strontium orthosilicate (Sr2SiO4) (P21/m), (110) surface plane, 7.7 Å thick by SevenNet-l3i5 (machine-learned potential) → surface energy 0.98 J/m²
AlTaTi (P63/mmc), (10-10) surface plane, 11.8 Å thick by r2SCAN → surface energy 2.54 J/m²
TiSiGe (P2/c), (001) surface plane, 8.4 Å thick by PET-MAD-S 1.6 (machine-learned potential) → surface energy 1.72 J/m²
Zn2IrSr (R-3m), (11-20) surface plane, 10.7 Å thick by SevenNet-0 (machine-learned potential) → surface energy 0.91 J/m²
V2Nb (P63/mmc), (10-10) surface plane, 8.7 Å thick by r2SCAN+SOC (remark: doubtful: it includes the strain energy of another functional's geometry) → surface energy 2.74 J/m²
InCuPd2Sc4 (R-3m), (10-10) surface plane, 6.8 Å thick by HSE12 (remark: doubtful: it includes the strain energy of another functional's geometry) → surface energy 1.41 J/m²
Ag2LaLiP2 (P-3m1), (10-10) surface plane, 14.8 Å thick by PBEsol → surface energy 1.30 J/m²
aluminum (Al) (R-3m), (11-20) surface plane, 11.4 Å thick by SCAN+rVV10 (remark: doubtful: it includes the strain energy of another functional's geometry) → surface energy 1.19 J/m² [experiment: Al (Fm-3m): mean surface energy = 0.98 J/m² (crystal-vapor)]
Ni2PdCo3 (P4/mmm), (110) surface plane, 5.3 Å thick by HISS (remark: doubtful: it includes the strain energy of another functional's geometry) → surface energy 1.03 J/m²
SnC (R-3m), (11-20) surface, 5.3 Å film by PET-MAD-S 1.6 (machine-learned potential) → surface energy 0.60 J/m²
CuTeSe (P213), (110) surface plane, 8.9 Å thick by HSEsol (remark: doubtful: it includes the strain energy of another functional's geometry) → surface energy 0.33 J/m²
Nb2B3 (Cmcm), (001) surface plane, 7.8 Å thick by optPBE-vdW (remark: doubtful: it includes the strain energy of another functional's geometry) → surface energy 3.10 J/m²
Ni2PtCo4 (R3m), (11-20) surface plane, 5.1 Å thick by r2SCAN → surface energy 2.20 J/m²
Li3AcBi2 (P-3m1), (11-20) surface, 9.5 Å film by optPBE-vdW (remark: doubtful: it includes the strain energy of another functional's geometry) → surface energy 0.69 J/m²
Pb2CaTe3 (Immm), (010) surface plane, 12.8 Å thick by r2SCAN+rVV10 → surface energy 0.35 J/m²
VHfNbC3 (P3m1), (11-20) surface, 9.4 Å film by r2SCAN → surface energy 3.33 J/m²
NiRhFeMo (I-4m2), (100) surface plane, 3.6 Å thick by PBEsol → surface energy 2.88 J/m²
Ag6Cu (R-3m), (11-20) surface, 5.7 Å film by r2SCAN → surface energy 1.11 J/m²
Sn2CdMgK4 (P-6m2), (11-20) surface plane, 7.8 Å thick by r2SCAN+rVV10 (remark: doubtful: it includes the strain energy of another functional's geometry) → surface energy 0.42 J/m²
CdC4N2H4Cl2 (C2/m), (100) surface plane, 5.8 Å thick by r2SCAN+SOC → surface energy 0.08 J/m²
InCa3N3 (Cmcm), (001) surface plane, 5.0 Å thick by r2SCAN+rVV10 (remark: doubtful: it includes the strain energy of another functional's geometry) → surface energy 0.80 J/m²
Al4Ti2Y (I4/mmm), (100) surface plane, 10.3 Å thick by BLYP (remark: doubtful: it includes the strain energy of another functional's geometry) → surface energy 1.14 J/m²
ZnPdLa2 (P21/m), (110) surface plane, 10.6 Å thick by PBEsol → surface energy 1.12 J/m²
Mo2Y2Ge2C (C2/m), (100) surface plane, 13.7 Å thick by MACE-MPA-0 (machine-learned potential) → surface energy 2.34 J/m²